Crystal, Symmetry, Case, Functional, Remark, Result
a parallel bilayer of GaS midway between AbbA BccB and AbbA CaaC stacking, -, "sites lettered from the bottom, anions in capitals, doped by two symmetric gates, carriers at 300 K, atoms held fixed", LDA, not checked against measurements, electronic free energy relative to AbbA BccB stacking with 3×10¹³ electrons per cm² 13.37 meV per unit cell
body-centered cubic W(100) covered by a thin melt-quenched Al₂O₃ overlayer, -, "areal atomic density of layer 50 nm⁻², 2 samples averaged, 161 Å² periodic surface cell", PBEsol + Boltzmann transport, the same calculation in r2SCAN missed its lab check; a learned potential made the layer; the bare face reconstructs in this cell, "diffuseness 1 - p of electron scattering (share of drift momentum lost, 0 if specular) 0.820; added resistivity times thickness per surface of a thick film 14.20 μΩ cm nm"
tetragonal Pd₅SnSi, "P4/mmm, #123", crystal structure from r2SCAN, LAK, -, "product ρλ of resistivity and mean free path (constant mean free path, along a) 27.2 ×10⁻¹⁶ Ω m²; product ρλ of resistivity and mean free path (constant mean free path, along c) 25.1 ×10⁻¹⁶ Ω m²; product ρλ of resistivity and mean free path (constant mean free path, from the conductivity's mean over directions) 26.5 ×10⁻¹⁶ Ω m²"
hydroxylated α-Al₂O₃(0001) surface with 15.3 bridging OH groups per nm², -, "band of the bend of OH bonded to two Al and Hf (mixed with the rock of CH3 bonded to O; the highest in wavenumber of 3 such; one mode per cell) at the reacting site after the step O-H* + Hf(MeCp)2Me(OMe) → O-Hf(MeCp)2(OMe)* + CH4, in-plane cell area of 1.4 nm²", rev-vdW-DF2, not checked against measurements; the product may have lower forms, "infrared intensity (per cell, field normal to the surface) 6.8 km/mol"
gas-phase negative ion formation via e⁻ + FeF₂(CO) → FeF(CO) + F⁻, -, -, CCSD(T)//ωB97X-D3(BJ), not checked against measurements, thermochemical threshold energy at 0 K 1.66 eV
third intermediate in the aqueous cleavage of the Si-O bond of SiF3-OSiH3 (a cluster model of SiO2) by HF with HCl, -, "3 further explicit waters, etchant at 1 mol/L, its parts already together, associative path; at this point: adduct", ωB97M-V/SMD//B3LYP-D4, -, Si-O Wiberg bond order (bond to the leaving group) 0.39; intrinsic atomic orbital charge on the central Si 2.00 e; intrinsic atomic orbital charge on the leaving O -0.82 e
one Zn atom filling a single Ni vacancy 0.7 Å beneath the Si-terminated (111) facet of NiSi₂, -, Zn shifts off the site during geometry optimization, rev-vdW-DF2, -, height of Zn above the clean surface's top atoms 0.95 Å; displacement of Zn from the lattice site 1.67 Å; distance from Zn to the nearest Si 2.44 Å; Bader charge of Zn 0.20 e; largest displacement of a host atom 0.13 Å
"antipolar o-ZrO₂ (211) film (Pbca, freestanding, 3 cation layers thick)", -, "Miller indices referred to a 10.1 × 5.3 × 5.1 Å cell, clean surface", r2SCAN+rVV10, not checked against measurements, "mean bond length in cation layer 1 (counted from the surface, mean of both faces) 2.125 Å; mean bond length in cation layer 2 (counted from the surface, mean of both faces) 2.148 Å"
gas-phase reaction Zr(NHtBu)(OMe)3 → Zr(NH2)(OMe)3 + Me2C=CH2, -, -, transition-state theory on ωB97M-V//PBE0-D3(BJ), not checked against measurements, log10 of the high-pressure rate constant in s⁻¹ (200 °C) -18.6; log10 of the high-pressure rate constant in s⁻¹ (300 °C) -12.9; log10 of the high-pressure rate constant in s⁻¹ (400 °C) -8.9
a free-standing (001) film of 6 cation layers cut from polar orthorhombic (Pca21) Hf0.5Zr0.5O2, -, "polar axis c, Hf and Zr in alternate planes, at -1.5% biaxial strain, with 1 × (OH⁻ added on the positive face and H⁺ added on the negative face) per 26 Å² cell", r2SCAN+rVV10, the same calculation in HSE06 missed its lab check; sensitive to the arrangement of H; the k-mesh can miss a band edge, "ionisation energy (from the bulk band edge, polarization's positive face) 6.79 eV; ionisation energy (from the bulk band edge, polarization's negative face) 7.23 eV"
"Cl⁻ formation from gaseous NiCl₂(C₂H₄) by electron-induced ion-pair dissociation, leaving NiCl(C₂H₄)⁺", -, -, PBE0-D3(BJ)//ωB97X-D3(BJ), not checked against measurements, thermochemical threshold energy at 0 K 7.72 eV
amorphous InGaZnO₄, -, "Zn atom (bonded to 4 O; 2.76 Å from the defect) at interstitial H (charge +1; as a hydroxyl; nearest metals Zn at 2.3 Å, In at 2.5 Å, Zn at 2.6 Å, Ga at 2.6 Å and Zn at 2.8 Å)", HSE06 on r2SCAN geometries, "such values missed their lab check; a learned potential made the glass; the sign means little, as η is near 1", quadrupole coupling C_Q of ⁶⁷Zn -19.4 MHz